r2SCAN+rVV10 gives tetragonal Y$_5$NiSe$_4$ (space group I4/m) ((001) biaxial strain, ε = +0.8%) a cell volume per atom of 23.9 A^3/atom. HSEsol predicts that trigonal CsKPb$_2$As$_2$ (space group P3m1) has a calculated lowest direct band-gap energy E$_{dir}$ of 0.861 eV and a hole effective mass (harmonic mean over directions) of 0.373 mₑ. DFT-PBEsol predicts that trigonal Cd$_2$Mg$_2$SeTe$_3$ (space group P3m1) has a cell volume per atom of 32.0 A^3/atom. rev-vdW-DF2 predicts that orthorhombic germyl chloride (GeH$_3$Cl) (space group Cmc2$_1$) has a cell volume per atom of 15.9 A^3/atom. DFT-PBEsol predicts that monoclinic Rh$_4$CoNiAl$_6$ (space group C2/m) has an electronic DOS in a window of about ±0.4 eV centered on the Fermi energy of 0.449 states/eV per atom, a VRH shear modulus G of 76.63 GPa, a Young's modulus (Voigt–Reuss–Hill average) of 203.9 GPa, a polycrystalline Poisson's ratio ν (Hill average) of 0.331, a polycrystalline longitudinal sound velocity of 6.330 km s⁻¹ and a v$_t$ (polycrystal) of 3.184 km s⁻¹. AM05 gives orthorhombic Ag$_2$SbOF$_5$ (space group Imm2) a calculated E$_g$ of 1.05 eV. hybrid DFT (HSE06) predicts that rhombohedral disodium chromate (Na$_2$CrO$_4$) (space group R-3) ((0001) biaxial strain, ε = -0.5%) has a calculated lowest direct band-gap energy E$_{dir}$ of 4.410 eV. DFT-PBEsol gives tetragonal Hf$_5$Bi$_4$ (space group I4/m) ((001) biaxial strain, ε = +0.8%) an electronic DOS in a window of about ±0.2 eV centered on the Fermi energy of 0.967 states/eV per atom, an E$_{strained}$ − E$_{unstrained}$ of 0.856 meV/atom and a mean biaxial stress (tension positive) of 0.805 GPa.